{"formula": "N3 Pa1 Th2", "sg": "C2/m", "xc": "r2SCAN meta-GGA", "density of states at the Fermi level with spin-orbit coupling [per eV per atom]": 0.45}
{"formula": "In1 Sb2 Se1", "sg": "R3m", "xc": "r2SCAN+rVV10", "density of states at the Fermi level with spin-orbit coupling [per eV per atom]": 0.40}
{"formula": "As1 Se2 Sn1 Y4", "sg": "P2/m", "xc": "r2SCAN+rVV10", "density of states at the Fermi level with spin-orbit coupling [per eV per atom]": 0.24}
{"formula": "Hf2 Ir1 Ru1", "sg": "P4/mmm", "xc": "r2SCAN meta-GGA", "density of states at the Fermi level with spin-orbit coupling [per eV per atom]": 0.54, "cohesive energy E_c including the spin-orbit interaction [eV per atom]": 7.04}
{"formula": "Mn1 Ni1 Sb4", "sg": "P2/m", "xc": "r2SCAN meta-GGA", "density of states at the Fermi level with spin-orbit coupling [per eV per atom]": 0.38}
{"formula": "Te", "sg": "C2/m", "xc": "r2SCAN+rVV10", "density of states at the Fermi level with spin-orbit coupling [per eV per atom]": 0.20}
{"formula": "Hf2 Nb1 Rh1", "sg": "P4/mmm", "xc": "r2SCAN meta-GGA", "density of states at the Fermi level with spin-orbit coupling [per eV per atom]": 0.88, "cohesive energy E_c including the spin-orbit interaction [eV per atom]": 6.38}
{"formula": "Ag1 Au2 Sc4 Zn1", "sg": "R-3m", "xc": "r2SCAN meta-GGA", "density of states at the Fermi level with spin-orbit coupling [per eV per atom]": 0.61}
{"formula": "Y6Pt2Sn", "sg": "Immm", "xc": "r2SCAN meta-GGA", "density of states at the Fermi level with spin-orbit coupling [per eV per atom]": 0.76}
{"formula": "Nb5 Ta2", "sg": "C2/m", "xc": "r2SCAN meta-GGA", "density of states at the Fermi level with spin-orbit coupling [per eV per atom]": 1.33, "cohesive energy E_c including the spin-orbit interaction [eV per atom]": 6.69}
{"formula": "Li5MnI8", "sg": "Cmmm", "xc": "r2SCAN+U+rVV10", "density of states at the Fermi level with spin-orbit coupling [per eV per atom]": 0.38}
{"formula": "Ba6Ag5Sn", "sg": "Immm", "xc": "r2SCAN meta-GGA", "density of states at the Fermi level with spin-orbit coupling [per eV per atom]": 0.78}